Simulation summary

crystal & case & theory & remark & result \\
\hline
reaction of adsorbed RhCl3 with adsorbed SiH3 to form adsorbed RhCl2 and SiH3Cl on silicon-terminated RhSi(011) (MnP-type structure with b < a < c) & - & rev-vdW-DF2 & this method puts whole depositions too far uphill & reaction energy with each species adsorbed separately 0.27 eV \\
P2* → 2 P* on Si-terminated tetragonal MoSi2(112) & - & r²SCAN+rVV10//rev-vdW-DF2 & not checked against measurements; the surface itself rearranges & reaction energy with each species adsorbed separately -0.27 eV \\
reaction of adsorbed RuF5 with adsorbed AlH2 to form adsorbed RuF4 and AlH2F on Ru(0001) & - & optB88-vdW//rev-vdW-DF2 & this method puts whole depositions too far uphill & reaction energy with each species adsorbed separately -2.23 eV \\
reaction Co(tmeda)Cl2* + SiH3* → Co(tmeda)Cl* + SiH3Cl* on Si-terminated CoSi2(111) & tmeda: tetramethylethylenediamine & r²SCAN+rVV10//rev-vdW-DF2 & this method puts whole depositions too far uphill & reaction energy with each species adsorbed separately 0.51 eV \\
amorphous In2O3 & reaction In-O + HF → In-F + H-O of one molecule with one In-O bond, at one 2.18 Å bond picked as typical, with the attacked In bonded to 6 O, and the leaving O to 4 In at angles of 102°, 104° and 128° to the bond & r²SCAN+rVV10 & this method missed its lab check on reaction energies; a learned potential made the glass; other bonds change too; the search is unsure in glasses with a metal; the molecule falls apart with no barrier & ΔEr with respect to the isolated gas molecule and the empty glass host (exothermic if < 0) -0.09 eV \\
InN(10-10) clean surface & reaction Mg (adatom) + In (top layer) → Mg (top layer) + In (adatom) (an adatom's exchange into the top layer), slab model with a 1.61 nm² lateral cell & rev-vdW-DF2//r²SCAN+rVV10 & not checked against measurements & reaction energy (negative = exothermic) -0.88 eV; ΔEr to the product at the lowest-energy site found -1.18 eV \\
the reaction Ru(C2H5)Cl3* → RuCl3* + C2H5* on Al-terminated RuAl(100) & - & RPBE//rev-vdW-DF2 & this method puts whole depositions too far uphill; a bond is so stretched that an adsorbate may be little more than its pieces & reaction energy with each species adsorbed separately 0.06 eV \\
*CHC(CF3)O + *O → *CC(CF3)O + *OH on Rh(211) & - & rev-vdW-DF2 & not checked against measurements & reaction energy with each species adsorbed separately -0.74 eV \\
reaction step ScI3* + Al(N(CH3)2)2* → ScI2* + Al(N(CH3)2)2I* on Al3Sc(111) with both Al and Sc in the terminating layer & - & optB88-vdW//rev-vdW-DF2 & this method puts whole depositions too far uphill & reaction energy with each species adsorbed separately 0.78 eV \\
a-MoO3 surface (4.1 OH nm⁻²) representing the native oxide of molybdenum & reaction O-H* + Hf(MeCp)2Me(OMe) → O-Hf(MeCp)2(OMe)* + CH4 (Hf(MeCp)2Me(OMe) = methoxo(methyl)bis(methylcyclopentadienyl)hafnium), 1.46 nm² of surface per supercell & optB88-vdW//r²SCAN+rVV10 & not checked against measurements; one patch of a glass that a learned potential made & overall reaction energy, separated reactants to separated products -2.72 eV; reaction energy between isolated reactants and isolated products, surface annealed -2.81 eV \\
pristine TiN(100) & reaction BuCHCH2 → C6H11* + H* (by C-H scission, with the H going to the surface's N; BuCHCH2 = 1-hexene), 1.16 nm² of surface per supercell & rev-vdW-DF2//r²SCAN+rVV10 & not checked against measurements & ΔEr for forming the adsorbed products from the non-interacting reactants 0.27 eV \\
Ta(NH3)I4* → Ta(NH2)(HI)I3* on the N-terminated ε-TaN(10-11) surface & - & r²SCAN+rVV10//rev-vdW-DF2 & this method puts whole depositions too far uphill & reaction energy with each species adsorbed separately 1.27 eV \\
loss of one F atom from adsorbed SiHF2 to the surface, forming SiHF* and F*, on Si-terminated WSi2(112) in the tetragonal phase & - & rev-vdW-DF2 & not checked against measurements; the surface itself rearranges & reaction energy with each species adsorbed separately -0.25 eV \\
the reaction CH* → C* + H* on Si-terminated PtSi(011) (axes b < a < c) & - & optB88-vdW//rev-vdW-DF2 & not checked against measurements; the surface itself rearranges & reaction energy with each species adsorbed separately 0.77 eV \\
Si(111), with one H on each top Si atom & etch step (*Si)2SiH2 + H(g) → (*Si)SiH3 + *Si• (H• breaking the Si-Si back bond; once the site has reacted with 1 H2), 1.15 nm² cell & rev-vdW-DF2//r²SCAN+rVV10 & not checked against measurements & energy of reaction, separated reactants to product -1.36 eV \\
a-HfO2 with an OH site density of 6.7 sites/nm² & reaction O-H* + MoCl5 → O-MoCl4* + HCl at a full inhibitor layer of butylphosphonic acid (bound by BuPO3H2 + OH* → PC4H10O3* + H2O; 3.3 per nm²), less one molecule per cell,, 1.19 nm² of surface per supercell & r²SCAN+rVV10 & not checked against measurements; a product has no bond to the surface, and might desorb; one patch of a glass that a learned potential made & ΔEr for forming the adsorbed products from the non-interacting reactants -1.60 eV \\
AlN(0001), with NH2 on three in four of the top Al atoms and NH3 on the rest & reaction N-H* + MoF6 → N-MoF5* + HF, 1.00 nm² cell & HSE06-D3(BJ)//r²SCAN+rVV10 & not checked against measurements; other bonds change too; the polar slab has an unscreened field & ΔEr for forming the adsorbed products from the non-interacting reactants -1.89 eV; overall reaction energy, separated reactants to separated products -1.32 eV; desorption energy of the gaseous by-product 0.57 eV \\
the reaction AlH2(Cp)* → AlH2* + (Cp)* on Al/Rh-terminated RhAl(110) & - & RPBE//rev-vdW-DF2 & this method puts whole depositions too far uphill & reaction energy with each species adsorbed separately -0.03 eV \\
amorphous SiC:H with a hydrogen content of 42 at.% (simulation cell Si40C44H60) & reaction Si-Si + NH3 → Si-NH2 + H-Si of one molecule with one Si-Si bond, local geometry of one site picked for a low-lying saddle point: 2.47 Å bond from the attacked Si (bound to 3 C, 1 Si) to the leaving Si (bound to 3 C, 1 Si, angles to the bond 101°, 110° and 119°) & rev-vdW-DF2 on r²SCAN+rVV10 geometries & the same calculation in r2SCAN+rVV10 missed its lab check on reaction energies; the glass is a bond-switching model & ΔEr with respect to the isolated gas molecule and the empty glass host (exothermic if < 0) 0.31 eV \\
formation of NH2* and an adsorbed hydrogen atom from NH3* on silicon-terminated C49-type TiSi2(021) (Miller indices for a < c < b) & - & optB88-vdW//rev-vdW-DF2 & not checked against measurements & reaction energy with each species adsorbed separately -1.04 eV \\
the reaction CCHO* + O* → CCO* + OH* on Ir(211) & - & optB88-vdW//rev-vdW-DF2 & not checked against measurements & reaction energy with each species adsorbed separately 0.11 eV \\
a-Al2O3 with an OH site density of 7.2 sites/nm² & reaction O-H* + MoO2Cl2 → O-MoO2Cl* + HCl at a full inhibitor layer of butylamine (bound by BuNH2 + OH* → C4H10N* + H2O; 3.6 per nm²), 1.11 nm² of surface per supercell & rev-vdW-DF2//r²SCAN+rVV10 & not checked against measurements; one patch of a glass that a learned potential made; the separated products may be too high; the slab has a lower form & overall reaction energy, separated reactants to separated products -0.17 eV \\
SiN:H (Si-rich, amorphous, H content 13 at.%, model Si52N56H16) & reaction Si-H + H2O → Si-OH + H2 of one molecule with one Si-H bond, typical-bond average, N = 3 & r²SCAN on r²SCAN+rVV10 geometries & the same calculation in r2SCAN+rVV10 missed its lab check on reaction energies; the glass is a bond-switching model & reaction energy ΔE (from the isolated molecule and bare glass, byproduct released as gas, negative if favorable) -0.98 eV \\
β-Si3N4(0001) with surface densities of 6.0 NH2/nm² and 6.0 NH/nm² & etch step (*N)SiF3 + H2O(g) + H2O(g) → *NH + H2O(g) + SiF3(OH)(g) (H2O breaking the last Si-N back bond, with a second H2O as the proton's relay; once the site has reacted with 2 HF; the site also has a dative bond), periodic surface cell, 1.50 nm² in area & ωB97M-V//r²SCAN+rVV10 with a CCSD(T) cluster correction & not checked against measurements; other bonds change too; the by-product is still bonded; the reference surface relaxed to a lower form & final-state energy before desorption, relative to the separated reactants -1.54 eV; energy change on desorption of both gaseous products 1.28 eV \\